Computed values

ZnGa2Po2Te2 [C2] | PBEsol | mean interatomic distance between polonium and its 3 nearest neighbouring atoms 2.732 angstrom | mean interatomic distance between tellurium and its 3 nearest neighbouring atoms 2.649 angstrom